DFT results

We ran r²SCAN on the iron osmium oxide FeOsO4 (space group Cmmm, No. 65) and found that its largest atomic moment is 3.71 μB, its magnetisation is 0.44 T and its size of the spin polarisation at Fermi level is 27 %.